{"compound": "Si(110), with one H on each top Si atom", "system": "etch step (*Si)(*SiH)2SiBr + Br(g) → (*SiH)2SiBr2 + *Si• (Br• breaking the Si-Si back bond), 1.25 nm² cell", "method": "HSE06-D3(BJ)//r2SCAN+rVV10 with a ωB97M-V cluster correction", "remark": "r2SCAN+rVV10 missed its lab check on barriers; a barrierless path may exist; a lower path may exist; semilocal DFT tends to lower or remove radicals' barriers; the etchant has already bound at the start; the saddle covers only part of the step; the saddle may be that of another motion", "reverse barrier [eV]": 0.96}